{"compound": "anatase TiO2(001) with a terminal hydroxyl coverage of 4.7 OH/nm²", "system": "reaction O-Ti(NMe2)3* + H2O → O-Ti(NMe2)2(OH)* + HNMe2 (co-reactant's ligand exchange; following O-H* + Ti(NMe2)4 → O-Ti(NMe2)3* + HNMe2; the grafted Ti is bonded to one O of the surface), A = 1.28 nm² per surface cell", "method": "transition-state theory on HSE06-D3(BJ)//r2SCAN+rVV10", "remark": "r2SCAN+rVV10 missed its lab check on barriers; a barrierless path may exist; a higher saddle may lie on the way; a lower path may exist", "decadic logarithm of the rate per available site in 1/s, from the gas phase over the barrier, at 1 Torr and 100 °C": -0.7, "decadic logarithm of the rate per available site in 1/s, from the gas phase over the barrier, at 1 Torr and 200 °C": -0.1, "decadic logarithm of the rate per available site in 1/s, from the gas phase over the barrier, at 1 Torr and 300 °C": 0.3, "decadic logarithm of the rate per available site in 1/s, from the gas phase over the barrier, at 1 Torr and 400 °C": 0.7, "log10 of the rate constant in s⁻¹ from the adsorbed state at 100 °C": 1.7, "log10 of the rate constant in s⁻¹ from the adsorbed state at 200 °C": 4.0}
{"compound": "(2×1) Si(100) with H on every dimer atom, one each", "system": "etch step (*Si)2(*SiH)SiF + H2O(g) → (*Si)2SiF(OH) + *SiH2 (H2O breaking the Si-Si dimer bond), surface area of 1.18 nm² per cell", "method": "transition-state theory on ωB97M-V//r2SCAN+rVV10 with a CCSD(T) cluster correction", "remark": "r2SCAN+rVV10 missed its lab check on barriers", "log10 of the rate in s⁻¹ at which a free site reacts over the barrier with the gas at 1 Torr, 25 °C": -14.5, "log10 of the rate in s⁻¹ at which a free site reacts over the barrier with the gas at 1 Torr, 250 °C": -7.3, "log10 of the rate in s⁻¹ at which a free site reacts over the barrier with the gas at 1 Torr, 600 °C": -3.3, "log10 of the rate constant (s⁻¹) from the adsorbed state at 25 °C": -8.8, "log10 of the rate constant (s⁻¹) from the adsorbed state at 250 °C": -0.1}
{"compound": "Ge(110) surface with all other surface sites capped by H", "system": "reaction Si3H8(g) → SiH(SiH3)2* + H* (dissociative adsorption) at two bonded surface atoms (bare Ge and bare Ge), A = 1.36 nm² per surface cell", "method": "transition-state theory on r2SCAN+rVV10", "remark": "this method missed its lab check on barriers", "decadic logarithm of the rate per available site in 1/s, from the gas phase over the barrier, at 1 Torr and 300 °C": -1.5, "decadic logarithm of the rate per available site in 1/s, from the gas phase over the barrier, at 1 Torr and 400 °C": -1.2, "decadic logarithm of the rate per available site in 1/s, from the gas phase over the barrier, at 1 Torr and 500 °C": -0.9, "log10 of the rate constant in s⁻¹ from the adsorbed state at 300 °C": 6.1, "log10 of the rate constant in s⁻¹ from the adsorbed state at 400 °C": 7.0, "log10 of the rate constant in s⁻¹ from the adsorbed state at 500 °C": 7.7}
{"compound": "fluorinated In2O3(111) surface of the bixbyite phase at a F coverage of 3.4 nm⁻²", "system": "ligand transfer F* + SiCl2(CH3)2 → Cl* + SiFCl(CH3)2, which hands Cl to a top In atom (originally bonded to 3 O and 3 F), surface area of 1.78 nm² per cell", "method": "transition-state theory on ωB97M-V//r2SCAN+rVV10", "remark": "r2SCAN+rVV10 missed its lab check on barriers", "log10 of the rate in s⁻¹ at which a free site reacts over the barrier with the gas at 1 Torr, 150 °C": -4.1, "log10 of the rate in s⁻¹ at which a free site reacts over the barrier with the gas at 1 Torr, 250 °C": -3.3, "log10 of the rate in s⁻¹ at which a free site reacts over the barrier with the gas at 1 Torr, 350 °C": -2.7, "log10 of the rate constant (s⁻¹) from the adsorbed state at 150 °C": 2.2, "log10 of the rate constant (s⁻¹) from the adsorbed state at 250 °C": 4.0, "log10 of the rate constant (s⁻¹) from the adsorbed state at 350 °C": 5.2}
{"compound": "aminated (001) monoclinic HfO2 covered by 3.8 bridging NH2 and 3.8 bridging OH per square nanometre", "system": "etch step *Hf + *OH + HBr(g) → *Hf-Br + H2O(g) (HBr turning OH into H2O), surface area of 1.06 nm² per cell", "method": "transition-state theory on ωB97M-V//r2SCAN+rVV10", "remark": "not checked against measurements; a lower path may exist; the products lie above the transition state; the surface is metastable, as it has a lower form", "log10 of the rate in s⁻¹ at which a free site reacts over the barrier with the gas at 1 Torr, 25 °C": 3.7, "log10 of the rate in s⁻¹ at which a free site reacts over the barrier with the gas at 1 Torr, 250 °C": 3.1, "log10 of the rate in s⁻¹ at which a free site reacts over the barrier with the gas at 1 Torr, 600 °C": 2.9, "log10 of the rate constant (s⁻¹) from the adsorbed state at 25 °C": 10.4, "log10 of the rate constant (s⁻¹) from the adsorbed state at 250 °C": 11.2}
{"compound": "otherwise H-saturated Si(001)(2×1)", "system": "reaction SiH3CH3(g) → SiH3* + CH3* (dissociative adsorption; SiH3 goes to the Ge atom and CH3 to the Si atom) at the two atoms of one dimer (bare Si and bare Ge), A = 2.36 nm² per surface cell", "method": "transition-state theory on ωB97M-V//r2SCAN+rVV10 with a CCSD(T) cluster correction", "remark": "r2SCAN+rVV10 missed its lab check on barriers", "decadic logarithm of the rate per available site in 1/s, from the gas phase over the barrier, at 1 Torr and 400 °C": -6.0, "decadic logarithm of the rate per available site in 1/s, from the gas phase over the barrier, at 1 Torr and 600 °C": -4.2, "decadic logarithm of the rate per available site in 1/s, from the gas phase over the barrier, at 1 Torr and 800 °C": -3.1, "decadic logarithm of the rate per available site in 1/s, from the gas phase over the barrier, at 1 Torr and 1000 °C": -2.3, "log10 of the rate constant in s⁻¹ from the adsorbed state at 400 °C": 1.0, "log10 of the rate constant in s⁻¹ from the adsorbed state at 600 °C": 3.5}
{"compound": "amorphous SiO2 with 4.1 OH per nm²", "system": "etch step (*O)SiF3 + FNO(g) → *ONO + SiF4(g) (FNO breaking the last Si-O back bond; once the site has reacted with 2 HF), at the Si that starts bonded to F at 1.56, F at 1.57, F at 1.57 and O at 1.60 Å, whose 1.60 Å bond breaks, 1.45 nm² cell", "method": "transition-state theory on HSE06-D3(BJ)//r2SCAN+rVV10 with a ωB97M-V cluster correction", "remark": "r2SCAN+rVV10 missed its lab check on barriers; a lower path may exist; one patch of a glass that a learned potential made; one site of one small amorphous model; the products lie above the transition state; the surface is metastable, as it has a lower form", "log base 10 of the number of barrier crossings per second per open site from the gas at 25 °C and 1 Torr": 0.4, "log base 10 of the number of barrier crossings per second per open site from the gas at 250 °C and 1 Torr": 0.9, "log base 10 of the number of barrier crossings per second per open site from the gas at 600 °C and 1 Torr": 1.3, "log10 of the rate constant in s⁻¹ for reaction from the adsorbed state at 25 °C": 5.5, "log10 of the rate constant in s⁻¹ for reaction from the adsorbed state at 250 °C": 8.0, "log10 of the rate constant in s⁻¹ for reaction from the adsorbed state at 600 °C": 9.4}
{"compound": "(0001) surface of fluorinated α-Al2O3, 15.3 F atoms/nm²", "system": "ligand transfer F* + SiCl4 → Cl* + SiFCl3, which hands Cl to a top Al atom (originally bonded to 3 O and 3 F; already with 1 Cl in place of as many F), surface area of 1.37 nm² per cell", "method": "transition-state theory on rev-vdW-DF2//r2SCAN+rVV10", "remark": "r2SCAN+rVV10 missed its lab check on barriers; a higher saddle may lie on the way; a surface atom is also pulled from its site", "log10 of the rate in s⁻¹ at which a free site reacts over the barrier with the gas at 1 Torr, 150 °C": -24.3, "log10 of the rate in s⁻¹ at which a free site reacts over the barrier with the gas at 1 Torr, 250 °C": -19.2, "log10 of the rate in s⁻¹ at which a free site reacts over the barrier with the gas at 1 Torr, 350 °C": -15.7, "log10 of the rate constant (s⁻¹) from the adsorbed state at 150 °C": -16.1, "log10 of the rate constant (s⁻¹) from the adsorbed state at 250 °C": -10.5, "log10 of the rate constant (s⁻¹) from the adsorbed state at 350 °C": -6.7}